| formula | system | theory | remark | stable charge state at the VBM of 4H-SiC [e] | stable defect charge in the n-type limit (E_F = E_CBM) of 4H-SiC [e] |
|---|---|---|---|---|---|
| C on Si's site with added F near the interface of nitrided SiO2 on the polar faces of 4H-SiC | depth 0.7 Å into 4H-SiC measured from interface 1, the (0001) Si face of 4H-SiC facing nitrided SiO₂ | DFT-r2SCAN | one site in one model; shallow levels aren't counted | 1 | -1 |